Calculated properties

[r²SCAN] Zr2TaIn (space group P4/mmm, tetragonal): ωp = 4.14 eV, rms electron group velocity at EF = 3.94 ×10⁵ m/s, bulk resistivity × electron mean free path = 11.8 ×10⁻¹⁶ Ω m², min. plasma freq. = 2.57 eV, max. plasma freq. = 4.74 eV, resistivity–mean free path product along the best axis = 9.27 ×10⁻¹⁶ Ω m²
[r²SCAN] LaWGe3 (space group P63/mmc, hexagonal): ωp = 3.00 eV, rms electron group velocity at EF = 5.17 ×10⁵ m/s, bulk resistivity × electron mean free path = 29.0 ×10⁻¹⁶ Ω m², min. plasma freq. = 2.00 eV, max. plasma freq. = 4.35 eV, resistivity–mean free path product along the best axis = 14.0 ×10⁻¹⁶ Ω m²
[r²SCAN] InGa2SnS6 (space group C2/c, monoclinic): ωp = 1.24 eV, rms electron group velocity at EF = 2.48 ×10⁵ m/s, bulk resistivity × electron mean free path = 84.6 ×10⁻¹⁶ Ω m², min. plasma freq. = 0.58 eV, max. plasma freq. = 1.83 eV, resistivity–mean free path product along the best axis = 40.4 ×10⁻¹⁶ Ω m²
[r²SCAN+rVV10] BaAu6Bi2 (space group Immm, orthorhombic): ωp = 4.10 eV, rms electron group velocity at EF = 6.57 ×10⁵ m/s, bulk resistivity × electron mean free path = 20.7 ×10⁻¹⁶ Ω m², min. plasma freq. = 3.30 eV, max. plasma freq. = 4.90 eV, resistivity–mean free path product along the best axis = 15.9 ×10⁻¹⁶ Ω m²
[r²SCAN] FeRh5Zn2 (space group I4/mmm, tetragonal): ωp = 3.73 eV, rms electron group velocity at EF = 3.58 ×10⁵ m/s, bulk resistivity × electron mean free path = 14.1 ×10⁻¹⁶ Ω m², min. plasma freq. = 2.33 eV, max. plasma freq. = 4.26 eV, resistivity–mean free path product along the best axis = 11.1 ×10⁻¹⁶ Ω m²
[r²SCAN] Ho2Pt9Ge3 (space group C2/c, monoclinic): ωp = 1.87 eV, rms electron group velocity at EF = 2.66 ×10⁵ m/s, bulk resistivity × electron mean free path = 41.7 ×10⁻¹⁶ Ω m², min. plasma freq. = 1.49 eV, max. plasma freq. = 2.08 eV, resistivity–mean free path product along the best axis = 35.2 ×10⁻¹⁶ Ω m²
[r²SCAN] MnCo3Ga4 (space group P4/mmm): ωp = 4.08 eV, rms electron group velocity at EF = 4.64 ×10⁵ m/s, bulk resistivity × electron mean free path = 14.5 ×10⁻¹⁶ Ω m², min. plasma freq. = 2.96 eV, max. plasma freq. = 4.54 eV, resistivity–mean free path product along the best axis = 11.6 ×10⁻¹⁶ Ω m²
[r²SCAN] Zr10GeBi6 (space group P-31m, trigonal): ωp = 2.16 eV, rms electron group velocity at EF = 2.56 ×10⁵ m/s, bulk resistivity × electron mean free path = 31.6 ×10⁻¹⁶ Ω m², min. plasma freq. = 1.80 eV, max. plasma freq. = 2.76 eV, resistivity–mean free path product along the best axis = 22.1 ×10⁻¹⁶ Ω m²